We ran rev-vdW-DF2 on AlH(N(CH3)3)* on Rh(111) and found that its shortest bond from adsorbate Al to surface Rh is 2.36 Å, its shortest bond from adsorbate H to surface Rh is 1.64 Å, its Al-N bond length within the adsorbate is 2.00 Å, its C-N bond length within the adsorbate is 1.49 Å and its Al-H bond length within the adsorbate is 1.99 Å. When AlH(CH3)F on the Al/Rh-terminated (110) surface of RhAl is calculated with rev-vdW-DF2, the shortest bond from adsorbate Al to surface Rh is 2.51 Å, the shortest bond from adsorbate Al to surface Al is 2.76 Å, the shortest bond from adsorbate F to surface Al is 1.91 Å, the shortest bond from adsorbate H to surface Rh is 1.65 Å, the Al-C bond length within the adsorbate is 1.95 Å and the C-H bond length within the adsorbate is 1.10 Å.